orthorhombic Ni<sub>10</sub>Si<sub>2</sub>SeS<sub>3</sub> [Amm2, no. 38] by SevenNet-0 (machine-learned potential) (remark: doubtful: it includes the strain energy of another functional's geometry) -> energy of mixing from Ni5SiSe2 and Ni5SiS2 in the I4/mmm structure 3.514 meV/atom